transition-state theory on r2SCAN+rVV10 gives tetrakis(dimethylamido)zirconium adsorbed on amorphous Si3N4 with 4.3 NH2 and 4.3 NH per nm² (1.16 nm² cell, gas at 10 Pa) (remark: not checked against measurements; one patch of a glass that a learned potential made; the slab has a lower form) a base-10 logarithm of the equilibrium fractional coverage of the intact adsorbate at 250 °C, without reactions of -6.0.

transition-state theory on HSE06-D3(BJ)//r2SCAN+rVV10 predicts that MoOCl4 adsorbed on pristine amorphous Al2O3 (1.11 nm² cell, gas at 10 Pa) (remark: not checked against measurements; one patch of a glass that a learned potential made; the adsorbed molecule has a nearly broken bond) has a base-10 logarithm of the equilibrium fractional coverage of the intact adsorbate at 250 °C, without reactions of 0.0.

transition-state theory on rev-vdW-DF2//r2SCAN+rVV10 predicts that tris(dimethylamino)silane adsorbed on a full inhibitor layer of aniline (bound by aniline → C6H6N* + ½ H2; 2.0 per nm²) on clean W(110) surface (1.48 nm² cell, gas at 10 Pa) (remark: not checked against measurements; its electronic state is in doubt; with estimated vibrations) has a base-10 logarithm of the equilibrium fractional coverage of the intact adsorbate at 250 °C, without reactions of -7.0.

transition-state theory on rev-vdW-DF2//r2SCAN+rVV10 predicts that (cyclopentadienyl)tris(dimethylamido)hafnium adsorbed on a full inhibitor layer of hexafluoroacetylacetone (enol) (bound by Hhfac + OH* → C5HO2F6* + H2O; 2.5 per nm²), less one molecule per cell, on amorphous HfO2 with 6.7 OH per nm² (1.19 nm² cell, gas at 10 Pa) (remark: not checked against measurements; one patch of a glass that a learned potential made; the reference layer relaxed to a lower form; with estimated vibrations) has a base-10 logarithm of the equilibrium fractional coverage of the intact adsorbate at 250 °C, without reactions of -8.3.

transition-state theory on optB88-vdW//r2SCAN+rVV10 predicts that MoF6 adsorbed on a full inhibitor layer of acetic acid (bound by AcOH → C2H3O2* + ½ H2; 5.6 per nm²) on bare TiN(100) slab (1.78 nm² cell, gas at 10 Pa) (remark: not checked against measurements; each molecule is taken to wait as the bound ion; its electronic state is in doubt; the adsorbed precursor is ionized, so this holds only at about one per cell; with estimated vibrations) has a base-10 logarithm of the equilibrium fractional coverage of the intact adsorbate at 400 °C, without reactions of -0.3.

transition-state theory on optB88-vdW//r2SCAN+rVV10 gives bis(cyclopentadienyl)dihydridomolybdenum adsorbed on a full inhibitor layer of bis(dimethylamino)dimethylsilane (bound by SiMe2(NMe2)2 → SiC6H17N2* + ½ H2; 2.0 per nm²), less one molecule per cell, on clean Mo(110) surface (1.54 nm² cell, gas at 10 Pa) (remark: not checked against measurements; with estimated vibrations) a base-10 logarithm of the equilibrium fractional coverage of the intact adsorbate at 250 °C, without reactions of 0.0.

transition-state theory on rev-vdW-DF2//r2SCAN+rVV10 gives (2,4-dimethylpentadienyl)(ethylcyclopentadienyl)ruthenium adsorbed on a full inhibitor layer of acetylacetone (enol) (bound by Hacac → C5H7O2* + ½ H2; 2.5 per nm²), less one molecule per cell, on clean Ru(0001) surface (1.57 nm² cell, gas at 10 Pa) (remark: not checked against measurements; with estimated vibrations) a base-10 logarithm of the equilibrium fractional coverage of the intact adsorbate at 250 °C, without reactions of -7.4.

transition-state theory on rev-vdW-DF2//r2SCAN+rVV10 gives MoO2Cl2 adsorbed on a full inhibitor layer of butyltrihydroxysilane (bound by Si(nBu)(OH)3 + H* → SiC4H11O2* + H2O; 2.8 per nm²), less one molecule per cell, on amorphous SiO2 surface bearing 4.1 OH groups per nm² (1.45 nm² cell, gas at 10 Pa) (remark: not checked against measurements; one patch of a glass that a learned potential made; the slab has a lower form; with estimated vibrations) a base-10 logarithm of the equilibrium fractional coverage of the intact adsorbate at 400 °C, without reactions of -8.5.

transition-state theory on r2SCAN+rVV10 predicts that HfCl4 adsorbed on a full inhibitor layer of butanethiol (bound by BuSH + OH* → C4H9S* + H2O; 5.2 per nm²) on amorphous InGaZnO4 surface bearing 6.9 OH groups per nm² (1.16 nm² cell, gas at 10 Pa) (remark: not checked against measurements; one patch of a glass that a learned potential made; the slab has a lower form; with estimated vibrations) has a base-10 logarithm of the equilibrium fractional coverage of the intact adsorbate at 250 °C, without reactions of -9.9.

transition-state theory on rev-vdW-DF2//r2SCAN+rVV10 predicts that tricarbonyl(trimethylenemethane)ruthenium adsorbed on a full inhibitor layer of 1-hexyne (bound by BuCCH → C6H9* + ½ H2; 6.1 per nm²), less one molecule per cell, on clean Cu(111) surface (1.48 nm² cell, gas at 10 Pa) (remark: not checked against measurements; with estimated vibrations) has a base-10 logarithm of the equilibrium fractional coverage of the intact adsorbate at 250 °C, without reactions of -10.6.

transition-state theory on r2SCAN+rVV10 gives bis(dimethylamino)dimethylsilane adsorbed on AlN(0001), with NH2 on three in four of the top Al atoms and NH3 on the rest (1.00 nm² cell, gas at 10 Pa) (remark: not checked against measurements; the polar slab has an unscreened field) a base-10 logarithm of the equilibrium fractional coverage of the intact adsorbate at 250 °C, without reactions of -8.6.

transition-state theory on optB88-vdW//r2SCAN+rVV10 gives MoCl5 adsorbed on a full inhibitor layer of aniline (bound by aniline → C6H6N* + ½ H2; 4.3 per nm²) on bare NiAl(110) slab (0.92 nm² cell, gas at 10 Pa) (remark: not checked against measurements; the adsorbed precursor is ionized, so this holds only at about one per cell; with estimated vibrations) a base-10 logarithm of the equilibrium fractional coverage of the intact adsorbate at 400 °C, without reactions of -7.0.

transition-state theory on r2SCAN+rVV10 predicts that bis(ethylcyclopentadienyl)ruthenium adsorbed on a full inhibitor layer of (dimethylamino)trimethylsilane (bound by SiMe3(NMe2) + H* → SiC3H9* + C2H7N; 3.4 per nm²) on amorphous TiO2 with 4.1 OH per nm² (1.46 nm² cell, gas at 10 Pa) (remark: not checked against measurements; one patch of a glass that a learned potential made; with estimated vibrations) has a base-10 logarithm of the equilibrium fractional coverage of the intact adsorbate at 250 °C, without reactions of -8.1.

transition-state theory on rev-vdW-DF2//r2SCAN+rVV10 predicts that tetrakis(dimethylamido)hafnium adsorbed on a full inhibitor layer of (dimethylamino)trimethylsilane (bound by SiMe3(NMe2) + H* → SiC3H9* + C2H7N; 2.7 per nm²) on native oxide of tungsten, modeled as amorphous WO3 with 4.1 OH per nm² (1.46 nm² cell, gas at 10 Pa) (remark: not checked against measurements; one patch of a glass that a learned potential made; with estimated vibrations) has a base-10 logarithm of the equilibrium fractional coverage of the intact adsorbate at 250 °C, without reactions of -10.7.

transition-state theory on optB88-vdW//r2SCAN+rVV10 predicts that tetrakis(dimethylamido)hafnium adsorbed on a full inhibitor layer of butanethiol (bound by BuSH → C4H9S* + H*; 5.1 per nm²) on clean C54-TiSi2(001) surface (1.57 nm² cell, gas at 10 Pa) (remark: not checked against measurements; the slab has a lower form; with estimated vibrations) has a base-10 logarithm of the equilibrium fractional coverage of the intact adsorbate at 250 °C, without reactions of -8.6.